The neutral Pd vacancy (V_Pd) in PdBaGeSi2 (I4mm, No. 107) (45-atom cell, from the pure elements) was studied in DFT (LDA) (remark: doubtful: it includes the strain energy of another functional's geometry), where its defect formation energy equals 2.9 eV. Within DFT-PBEsol, the (100) surface of V2CoNi2Si4 (I4mm) (7.5 Å film) is found to have a density of states within about 0.2 eV of the Fermi level of 0.663 states/eV per atom, a spin polarisation near the Fermi level of 6.93 % and a largest spin moment on one atom of 1.583 μB. Within hybrid DFT (HSE06), Sn3Pd2PtY3 (10-10) (P-62m, No. 189) (12.9 Å film) is found to have a calculated band gap of 0.0 eV. Within HISS, the (110) surface of Pt4Pd5Zn (Pmmm) (9.0 Å film) (remark: doubtful: it includes the strain energy of another functional's geometry) is found to have a surface energy of 1.5 J/m2. Within r2SCAN+rVV10+SOC, Mo2Ti (0001) (P-3m1, No. 164) (8.3 Å film) (remark: doubtful: it includes the strain energy of another functional's geometry) is found to have a surface energy of 3.8 J/m2. Within DFT (r2SCAN), ZrTaSi (P-62m) is found to have an energy of formation of -0.7 eV/atom. Zr6PtPd (I4/mmm) was studied in DFT (r2SCAN), where its volume equals 21 Å³/atom. ordered Mg0.25Cd0.75S0.75Se0.25 (0 1 0) (Cm, No. 8) (4.1 Å film) was studied in hybrid DFT (HSE06), where its mean distance to the nearest neighbour equals 2.433 Å, its distance between the film's outermost nuclei equals 2.838 Å and its shortest distance between two atoms equals 2.363 Å. Co2YSi2 (1 0 0) (I4/mmm, No. 139) (7.7 Å film) was studied in DFT-PBEsol, where its surface energy equals 2.4 J/m2. An Ag dopant on an Ir site (Ag_Ir) in IrLa2Ca2 (P2/m, No. 10) (1 in 6) was studied in DFT-PBEsol, where its density of states within about 0.4 eV of the Fermi level equals 1.074 states/eV per atom. Within hybrid DFT (HSE06), a neutral Sn self-interstitial (Sn_i) in Sn2GeSi9 (P1, No. 1) (24-atom cell, from the pure elements) (remark: doubtful: it includes the strain energy of another functional's geometry) is found to have a defect formation energy of 4.3 eV. Within TM, a two-dimensional crystal of CdPb2O2Cl2 (C2/m, No. 12) (1 layer) is found to have an electron affinity of 2.7 eV. AlTa (10-10) (P6_3/mmc, No. 194) (12.6 Å film) was studied in hybrid DFT (HSE06), where its calculated band gap equals 0.0 eV. In experiments on bulk AlTa (phase not stated), the band gap is 0 eV (metallic, no gap). Within hybrid DFT (HSE06), InLiK2As2 (1 1 0) (Cmce, No. 64) (4.9 Å film) is found to have a calculated band gap of 1.2 eV. Within DFT (r2SCAN), Cr2GaC (R-3m) (remark: doubtful: it includes the strain energy of another functional's geometry) is found to have an energy of formation of 0.0 eV/atom. A Ga dopant on a Ge site (Ga_Ge) in AgScGe (P-6m2, No. 187) (1 in 12) was studied in DFT (LDA), where its density of states within about 0.4 eV of the Fermi level equals 0.329 states/eV per atom. Within r2SCAN+SOC, In substituting for Ga in Sc4Pt3Ga (R-3m) (1 in 4) is found to have a density of states within about 0.4 eV of the Fermi level of 0.570 states/eV per atom. ordered BaMg2Sb0.5As0.5Bi (Cm, No. 8) was studied in hybrid DFT (HSE06), where its volume equals 32 Å³/atom. A Si dopant on an As site (Si_As) in KDP-type H6AsNO4 (1 in 4) was studied in DFT (r2SCAN), where its net spin moment of the cell equals 1 μB. A two-dimensional crystal of CrSnInF6 (P3, No. 143) (2 layers) was studied in r2SCAN+rVV10 (remark: doubtful), where its net moment equals 0.3 μB/atom. Within r2SCAN+D3(BJ)-ATM, a Bi dopant on a Sb site (Bi_Sb) (site 3 of 5) in Ga4In2AsSb5 (P3m1, No. 156) (1 in 15) is found to have a substitution energy of 0.5 eV. Within DFT (LDA), the (110) surface of PtNi4 (I4/m) (4.0 Å film) (remark: doubtful: it includes the strain energy of another functional's geometry) is found to have a surface energy of 2.8 J/m2. Co substituting for Ir (site 3 of 3) in VCr4Ir5 (P4/mmm) (10% Co) was studied in DFT (r2SCAN), where its lattice constant a equals 2.654 Å, its lattice constant c equals 18.25 Å, its mean distance from the doped site to its 12 nearest neighbours equals 2.596 Å and its change in volume per atom equals -1.558 %. Al substituting for Cd in cubic perovskite CsCdF3 (Pm-3m) (1 in 7) was studied in hybrid DFT (HSE06), where its calculated widest gap near the Fermi level equals 5.154 eV and its calculated gap between filled and empty levels equals 0.000 eV. Within DFT (r2SCAN), ordered Al0.875In0.125P (P-3m1, No. 164) is found to have an energy of formation of -0.3 eV/atom. PtCo2Fe (P4/mmm, No. 123) was studied in DFT (LDA), where its density of states within about 0.4 eV of the Fermi level equals 1.260 states/eV per atom, its spin polarisation near the Fermi level equals -18.76 % and its largest spin moment on one atom equals 2.594 μB. Within DFT-PBEsol, Pd substituting for Ge (site 1 of 2) in Ge (P43212) (1 in 48) is found to have a substitution energy of 0.6 eV. Ti2V2O7 (0 1 0) (P-1, No. 2) (15.0 Å film) was studied in DFT (r2SCAN), where its electron affinity equals 5.2 eV. Neutral antisite In on the Au sublattice (In_Au) (4-fold site) in Al4InAu3Ca2 (P-4m2, No. 115) (30-atom cell) was studied in hybrid DFT (HSE06), where its density of states within about 0.4 eV of the Fermi level equals 0.344 states/eV per atom. Within hybrid DFT (HSE06), the (010) surface of Sc7Ge2Te2 (Imm2) (6.9 Å film) is found to have a density of states within about 0.2 eV of the Fermi level of 0.700 states/eV per atom. Within DFT-PBEsol, the neutral O vacancy (V_O) in H2Cu3O2F4 (P2_1/c, No. 14) (44-atom cell) (remark: not the ground state) is found to have a net spin moment of the cell of 10 μB and a largest spin moment on one atom of 0.666 μB. Neutral antisite P on the Ga sublattice (P_Ga) in GaPOS3 (P1, No. 1) (36-atom cell, from the pure elements) was studied in hybrid DFT (HSE06), where its defect formation energy equals 3.3 eV.